Computed values

Task: estimate the PBE+D3(BJ) result for HfZrS4 [P-3m1] (+2.4% biaxial strain in the (0001) plane).
Answer: strain along the (0001) plane normal -1.008 %

Q: What does PBEsol give for β-silicon nitride (biaxially strained by -1.6% in the (0001) plane)?
A: The strain along the (0001) plane normal is 0.745 %.